Calculated properties

crystal  case  theory  remark  E$_{seg}$ at the most stable segregation site, relative to a substitutional site in bulk IrAl (negative if bound) [eV]
Al-site Sn at the [1$\bar{1}$0] symmetric tilt Σ3 (112) grain boundary in CsCl-type IrAl  one solute atom per 0.88 nm²  RPBE  not checked against measurements  -0.94